DFT results

## rhombohedral GaAlSrB2O7 [No. 146], (0001)-plane biaxial strain: +3%
MACE-MPA-0 (machine-learned potential) results
atomic volume: 15 Å³/atom

## LiAlGe [F-43m]
r2SCAN results
crystal density: 3.342 g/cm3
average nearest-neighbor distance: 2.581 Å
unit-cell parameter a: 5.961 Å
avg. NN distance at the Ge site (8 neighbors): 2.581 Å
measured: a = 5.977 Å (MgAgAs type)